r²SCAN+rVV10 with HSE06 band edges run on I41/a SrMoO4(001) on I41/a SrWO4(001) finished: valence offset (film less substrate) = 0.0580 eV, conduction offset (film less substrate) = -0.709 eV
r²SCAN+rVV10 with HSE06 band edges run on P4/nmm BiOCl(001) on Pnma Sb2S3(100) finished: valence offset (film less substrate) = -2.48 eV, conduction offset (film less substrate) = -0.900 eV
r²SCAN+rVV10 with HSE06 band edges run on R-3m NaScO2(0001) on R-3m RbDyO2(0001) (remark: 4f levels left out) finished: valence offset (film less substrate) = 0.556 eV, conduction offset (film less substrate) = 1.31 eV
r²SCAN+rVV10 with HSE06 band edges run on cubic CdS (110)/orthorhombic LaYO₃ (100) heterostructure finished: valence offset (film less substrate) = 0.756 eV, conduction offset (film less substrate) = -3.49 eV
r²SCAN+rVV10 with HSE06 band edges run on cubic LiBr (100)/cubic GaP (100) heterostructure finished: valence offset (film less substrate) = -2.45 eV, conduction offset (film less substrate) = 1.47 eV
r²SCAN+rVV10 with HSE06 band edges run on cubic LiBr (100)/tetragonal BaWO₄ (001) heterostructure finished: valence offset (film less substrate) = 1.51 eV, conduction offset (film less substrate) = 1.43 eV
r²SCAN+rVV10 with HSE06 band edges run on rhombohedral ZnPdF₆ (011̄2)/HfO₂ (010) [Pbca] heterostructure finished: valence offset (film less substrate) = -1.39 eV, conduction offset (film less substrate) = -3.50 eV
r²SCAN+rVV10 with HSE06 band edges run on cubic Li₂S (111)/trigonal CaZn₂P₂ (0001) heterostructure finished: valence offset (film less substrate) = -2.74 eV, conduction offset (film less substrate) = 0.0863 eV
r²SCAN+rVV10 with HSE06 band edges run on tetragonal BaMoO₄ (001)/cubic MnSe (100) heterostructure finished: valence offset (film less substrate) = -4.14 eV, conduction offset (film less substrate) = -0.810 eV
r²SCAN+rVV10 with HSE06 band edges run on hexagonal BN (0001)/monoclinic HfO₂ (101̄) heterostructure finished: valence offset (film less substrate) = 1.19 eV, conduction offset (film less substrate) = 1.04 eV
r²SCAN+rVV10 with HSE06 band edges run on hexagonal AlN (112̄0)/monoclinic AlGa₃N₄ (010) [wurtzite (11-20)] heterostructure finished: valence offset (film less substrate) = -0.638 eV, conduction offset (film less substrate) = 1.27 eV
r²SCAN+rVV10 with HSE06 band edges run on Fm-3m RbBr(100) on Aea2 Si2CN4(100) finished: valence offset (film less substrate) = 0.631 eV, conduction offset (film less substrate) = 0.222 eV
r²SCAN+rVV10 with HSE06 band edges run on cubic RbF (100)/cubic ScF₃ (100) heterostructure finished: valence offset (film less substrate) = 2.44 eV, conduction offset (film less substrate) = 1.39 eV
r²SCAN+rVV10 with HSE06 band edges run on cubic MgO (100)/cubic ZnRh₂O₄ (110) heterostructure, coincidence cell 2 finished: valence offset (film less substrate) = -0.644 eV, conduction offset (film less substrate) = 3.12 eV
r²SCAN+rVV10 with HSE06 band edges run on cubic BaO (100)/tetragonal Ga₂AsP (100) [zincblende (110)] heterostructure, coincidence cell 2 finished: valence offset (film less substrate) = -1.33 eV, conduction offset (film less substrate) = 0.133 eV
r²SCAN+rVV10 with HSE06 band edges run on hexagonal BeO (101̄0)/hexagonal BaAl₂O₄ (0001) heterostructure finished: valence offset (film less substrate) = 0.00125 eV, conduction offset (film less substrate) = 3.96 eV
r²SCAN+rVV10 with HSE06 band edges run on P42/mnm MgF2(101) on Cmc21 Gd3GaO6(110) (remark: 4f levels left out) finished: valence offset (film less substrate) = -3.59 eV, conduction offset (film less substrate) = 0.720 eV
r²SCAN+rVV10 with HSE06 band edges run on orthorhombic MgSiN₂ (100)/orthorhombic ScAlN₂ (010) [wurtzite (10-10)] heterostructure finished: valence offset (film less substrate) = 0.0493 eV, conduction offset (film less substrate) = 1.43 eV
r²SCAN+rVV10 with HSE06 band edges run on R-3m Sr3V2O8(01-12) on Pmc21 AlGaN2(100) [wurtzite (11-20)] finished: valence offset (film less substrate) = -1.79 eV, conduction offset (film less substrate) = -0.941 eV
r²SCAN+rVV10 with HSE06 band edges run on cubic GaP (111)B/monoclinic Ag₂ZnSiS₄ (010) heterostructure finished: valence offset (film less substrate) = 0.942 eV, conduction offset (film less substrate) = 0.174 eV
r²SCAN+rVV10 with HSE06 band edges run on orthorhombic SrZrO₃ (010)/cubic GaAs (100) heterostructure, coincidence cell 2 finished: valence offset (film less substrate) = -2.81 eV, conduction offset (film less substrate) = 1.18 eV
r²SCAN+rVV10 with HSE06 band edges run on cubic ZnTe (110)/orthorhombic BaPdS₂ (110) heterostructure finished: valence offset (film less substrate) = 0.378 eV, conduction offset (film less substrate) = 1.21 eV
r²SCAN+rVV10 with HSE06 band edges run on cubic Na₂Te (110)/cubic BN (110) heterostructure finished: valence offset (film less substrate) = 1.72 eV, conduction offset (film less substrate) = -1.35 eV
r²SCAN+rVV10 with HSE06 band edges run on cubic NaCl (100)/tetragonal Ga₂AsP (001) [zincblende (100)] heterostructure finished: valence offset (film less substrate) = -3.67 eV, conduction offset (film less substrate) = 1.26 eV